Computed values

ScZr3 in Pmmn
functional: r2SCAN
partial DOS of Sc 3d states at EF per eV and Sc atom: 0.52
partial DOS of Zr 4d states at EF per eV and Zr atom: 0.67

LuSn2 in Cmcm, #63
functional: r2SCAN
partial DOS of Lu 5d states at EF per eV and Lu atom: 0.48
partial DOS of Lu 4f states at EF per eV and Lu atom: 0.002
partial DOS of Sn 5s states at EF per eV and Sn atom: 0.039
partial DOS of Sn 5p states at EF per eV and Sn atom: 0.26

HfZr2Pt in Imm2, #44
functional: r2SCAN
partial DOS of Hf 5d states at EF per eV and Hf atom: 1.08
partial DOS of Zr 4d states at EF per eV and Zr atom: 1.04
partial DOS of Pt 5d states at EF per eV and Pt atom: 0.23

CoNi in Pmmn, #59
functional: r2SCAN
partial DOS of Co 3d states at EF per eV and Co atom: 0.70
partial DOS of Ni 3d states at EF per eV and Ni atom: 0.90

Mg2Pt3In in P-3m1, #164
functional: r2SCAN
partial DOS of Pt 5d states at EF per eV and Pt atom: 0.33
partial DOS of In 5s states at EF per eV and In atom: 0.080
partial DOS of In 5p states at EF per eV and In atom: 0.40

Y3Cu2Ge4 in C2/m
functional: r2SCAN
partial DOS of Y 4d states at EF per eV and Y atom: 0.78
partial DOS of Cu 3d states at EF per eV and Cu atom: 0.080
partial DOS of Ge 4s states at EF per eV and Ge atom: 0.019
partial DOS of Ge 4p states at EF per eV and Ge atom: 0.14

La6BiSb3As2 in C2/m, #12
functional: r²SCAN+rVV10
partial DOS of La 5d states at EF per eV and La atom: 0.059
partial DOS of La 4f states at EF per eV and La atom: 0.016
partial DOS of Bi 6s states at EF per eV and Bi atom: 0.00
partial DOS of Bi 6p states at EF per eV and Bi atom: 0.095
partial DOS of Sb 5s states at EF per eV and Sb atom: 0.00
partial DOS of Sb 5p states at EF per eV and Sb atom: 0.064

Ca2Rh3GaGe4 in P-4m2, #115
functional: r2SCAN
partial DOS of Ca 3d states at EF per eV and Ca atom: 0.36
partial DOS of Rh 4d states at EF per eV and Rh atom: 0.68
partial DOS of Ga 4s states at EF per eV and Ga atom: 0.039
partial DOS of Ga 4p states at EF per eV and Ga atom: 0.20
partial DOS of Ge 4s states at EF per eV and Ge atom: 0.039
partial DOS of Ge 4p states at EF per eV and Ge atom: 0.46

Fe2Ge3 in R-3c
functional: r2SCAN
partial DOS of Fe 3d states at EF per eV and Fe atom: 1.44
partial DOS of Ge 4s states at EF per eV and Ge atom: 0.017
partial DOS of Ge 4p states at EF per eV and Ge atom: 0.15

Pd2Ga in Pnma
functional: r2SCAN
partial DOS of Pd 4d states at EF per eV and Pd atom: 0.29
partial DOS of Ga 4s states at EF per eV and Ga atom: 0.087
partial DOS of Ga 4p states at EF per eV and Ga atom: 0.41

ordered W0.5Mo0.5 in Cmme, #67
functional: r2SCAN
partial DOS of W 5d states at EF per eV and W atom: 0.35
partial DOS of Mo 4d states at EF per eV and Mo atom: 0.44

Hf2Fe12P7 in P-6, #174
functional: r2SCAN
partial DOS of Hf 5d states at EF per eV and Hf atom: 0.13
partial DOS of Fe 3d states at EF per eV and Fe atom: 0.39
partial DOS of P 3p states at EF per eV and P atom: 0.031

YAgAu4 in P6/mmm, #191
functional: r2SCAN
partial DOS of Y 4d states at EF per eV and Y atom: 0.73
partial DOS of Ag 4d states at EF per eV and Ag atom: 0.055
partial DOS of Au 5d states at EF per eV and Au atom: 0.083

Zr4Ta2Ge3C3 in C2/c, #15
functional: r2SCAN
partial DOS of Zr 4d states at EF per eV and Zr atom: 0.53
partial DOS of Ta 5d states at EF per eV and Ta atom: 0.59
partial DOS of Ge 4s states at EF per eV and Ge atom: 0.030
partial DOS of Ge 4p states at EF per eV and Ge atom: 0.29
partial DOS of C 2p states at EF per eV and C atom: 0.074

Y3Co7Ni2 in R-3m, #166
functional: r2SCAN
partial DOS of Y 4d states at EF per eV and Y atom: 0.42
partial DOS of Co 3d states at EF per eV and Co atom: 0.94
partial DOS of Ni 3d states at EF per eV and Ni atom: 0.67

Sr2GaSn3 in Cm, #8
functional: r2SCAN
partial DOS of Sr 4d states at EF per eV and Sr atom: 0.31
partial DOS of Ga 4s states at EF per eV and Ga atom: 0.028
partial DOS of Ga 4p states at EF per eV and Ga atom: 0.088
partial DOS of Sn 5s states at EF per eV and Sn atom: 0.048
partial DOS of Sn 5p states at EF per eV and Sn atom: 0.39